When Cr$_2$F$_5$ (chromium(II,III) fluoride) (space group P$\bar{1}$) (element: Cr) is calculated with r²SCAN+U+V, the average linear-response Hubbard U (r2SCAN) is 5.37 eV and the mean linear-response V (metal–ligand, r2SCAN) is 1.11 eV.
We ran r²SCAN+U+V on CoNiTl$_2$Cl$_6$ (space group P4/mmm) (element: Co) and found that its average linear-response Hubbard U (r2SCAN) is 6.20 eV and its mean linear-response V (metal–ligand, r2SCAN) is 0.34 eV.
We ran r²SCAN+U+V on OsFe$_2$As$_6$ (space group Pnnm) (element: Fe) and found that its average linear-response Hubbard U (r2SCAN) is 7.49 eV and its mean linear-response V (metal–ligand, r2SCAN) is 0.47 eV.
We ran r²SCAN+U+V on MnSr$_2$IF$_5$ (space group C2/m) (element: Mn) and found that its average linear-response Hubbard U (r2SCAN) is 4.61 eV and its mean linear-response V (metal–ligand, r2SCAN) is 1.33 eV.
When CoMnS2 (space group Pmc21) (element: Co) is calculated with r²SCAN+U+V, the average linear-response Hubbard U (r2SCAN) is 5.79 eV and the mean linear-response V (metal–ligand, r2SCAN) is 0.34 eV.
When MoVKF$_6$ (space group Cm) (element: V) is calculated with r²SCAN+U+V, the average linear-response Hubbard U (r2SCAN) is 6.54 eV and the mean linear-response V (metal–ligand, r2SCAN) is 1.95 eV.
We ran r²SCAN+U+V on Cr$_2$NaF$_6$ (space group P1) (element: Cr) and found that its average linear-response Hubbard U (r2SCAN) is 5.91 eV and its mean linear-response V (metal–ligand, r2SCAN) is 1.37 eV.
When Fe$_2$P$_2$O$_7$ (ferrous pyrophosphate) (space group C2/m) (element: Fe) is calculated with r²SCAN+U+V, the average linear-response Hubbard U (r2SCAN) is 6.70 eV and the mean linear-response V (metal–ligand, r2SCAN) is 1.03 eV.
We ran r²SCAN+U+V on CrFe$_2$Br$_6$ (space group Pnnm) (element: Cr) and found that its average linear-response Hubbard U (r2SCAN) is 5.44 eV and its mean linear-response V (metal–ligand, r2SCAN) is 0.14 eV.
We ran r²SCAN+U+V on CrFe$_2$O$_3$F$_3$ (space group R$\bar{3}$) (element: Fe) and found that its average linear-response Hubbard U (r2SCAN) is 5.09 eV and its mean linear-response V (metal–ligand, r2SCAN) is 0.91 eV.
We ran r²SCAN+U+V on CrF2 (space group I4/mcm) (element: Cr) and found that its average linear-response Hubbard U (r2SCAN) is 5.52 eV and its mean linear-response V (metal–ligand, r2SCAN) is 1.02 eV.
When MnNaF$_5$ (space group Immm) (element: Mn) is calculated with r²SCAN+U+V, the average linear-response Hubbard U (r2SCAN) is 5.14 eV and the mean linear-response V (metal–ligand, r2SCAN) is 1.25 eV.
We ran r²SCAN+U+V on FeMn$_2$Cl$_6$ (space group Pnnm) (element: Mn) and found that its average linear-response Hubbard U (r2SCAN) is 4.67 eV and its mean linear-response V (metal–ligand, r2SCAN) is 0.15 eV.
We ran r²SCAN+U+V on MnPdF4 (space group Pmn21) (element: Pd) and found that its average linear-response Hubbard U (r2SCAN) is 4.57 eV and its mean linear-response V (metal–ligand, r2SCAN) is 1.09 eV.
When NaMnF$_3$ (sodium manganese trifluoride) (space group R3m) (element: Mn) is calculated with r²SCAN+U+V, the average linear-response Hubbard U (r2SCAN) is 4.93 eV and the mean linear-response V (metal–ligand, r2SCAN) is 0.88 eV.
We ran r²SCAN+U+V on PdNiNa$_2$F$_6$ (space group R3) (element: Pd) and found that its average linear-response Hubbard U (r2SCAN) is 4.34 eV and its mean linear-response V (metal–ligand, r2SCAN) is 1.21 eV.
When Fe$_2$Rb$_5$O$_3$Br$_5$ (space group R$\bar{3}$m) (element: Fe) is calculated with r²SCAN+U+V, the average linear-response Hubbard U (r2SCAN) is 5.89 eV and the mean linear-response V (metal–ligand, r2SCAN) is 1.35 eV.
We ran r²SCAN+U+V on MnCu$_2$Te$_2$ (space group C2/m) (element: Mn) and found that its average linear-response Hubbard U (r2SCAN) is 4.23 eV and its mean linear-response V (metal–ligand, r2SCAN) is 0.01 eV.
We ran r²SCAN+U+V on corundum-type cobalt(III) oxide (element: Co) and found that its average linear-response Hubbard U (r2SCAN) is 7.82 eV and its mean linear-response V (metal–ligand, r2SCAN) is 1.19 eV.
When Mn$_3$NiMg$_2$O$_8$ (space group C2/m) (element: Mn) is calculated with r²SCAN+U+V, the average linear-response Hubbard U (r2SCAN) is 6.46 eV and the mean linear-response V (metal–ligand, r2SCAN) is 0.93 eV.
When FeCl2 (space group Pnnm) (element: Fe) is calculated with r²SCAN+U+V, the average linear-response Hubbard U (r2SCAN) is 5.58 eV and the mean linear-response V (metal–ligand, r2SCAN) is 0.16 eV.
We ran r²SCAN+U+V on Rb6Cr5S8 (space group I4mm) (element: Cr) and found that its average linear-response Hubbard U (r2SCAN) is 5.70 eV and its mean linear-response V (metal–ligand, r2SCAN) is 0.19 eV.
We ran r²SCAN+U+V on FeNiKF$_6$ (space group Pmmm) (element: Fe) and found that its average linear-response Hubbard U (r2SCAN) is 4.33 eV and its mean linear-response V (metal–ligand, r2SCAN) is 0.96 eV.
We ran r²SCAN+U+V on ScLiTe$_2$ (space group P$\bar{3}$m1) (element: Sc) and found that its average linear-response Hubbard U (r2SCAN) is 4.15 eV and its mean linear-response V (metal–ligand, r2SCAN) is 0.17 eV.
We ran r²SCAN+U+V on alpha-lithium iron phosphate (element: Fe) and found that its average linear-response Hubbard U (r2SCAN) is 6.58 eV and its mean linear-response V (metal–ligand, r2SCAN) is 0.92 eV.
When MnCoF$_6$ (space group P$\bar{1}$) (element: Co) is calculated with r²SCAN+U+V, the average linear-response Hubbard U (r2SCAN) is 5.28 eV and the mean linear-response V (metal–ligand, r2SCAN) is 0.96 eV.
We ran r²SCAN+U+V on MnFeBr4 (space group P21212) (element: Fe) and found that its average linear-response Hubbard U (r2SCAN) is 5.02 eV and its mean linear-response V (metal–ligand, r2SCAN) is -0.03 eV.
When MnCuCs$_2$F$_6$ (space group I4/mmm) (element: Cu) is calculated with r²SCAN+U+V, the average linear-response Hubbard U (r2SCAN) is 6.22 eV and the mean linear-response V (metal–ligand, r2SCAN) is 1.33 eV.
We ran r²SCAN+U+V on Mn$_2$TaK$_3$P$_4$ (space group Cm) (element: Mn) and found that its average linear-response Hubbard U (r2SCAN) is 5.40 eV and its mean linear-response V (metal–ligand, r2SCAN) is 0.15 eV.
We ran r²SCAN+U+V on VCsBr$_3$ (space group P6$_3$/mmc) (element: V) and found that its average linear-response Hubbard U (r2SCAN) is 4.48 eV and its mean linear-response V (metal–ligand, r2SCAN) is -0.03 eV.
We ran r²SCAN+U+V on PdAgF$_3$ (space group Imma) (element: Pd) and found that its average linear-response Hubbard U (r2SCAN) is 4.96 eV and its mean linear-response V (metal–ligand, r2SCAN) is 1.24 eV.
We ran r²SCAN+U+V on MnCsCl$_4$ (space group R$\bar{3}$) (element: Mn) and found that its average linear-response Hubbard U (r2SCAN) is 6.01 eV and its mean linear-response V (metal–ligand, r2SCAN) is 0.36 eV.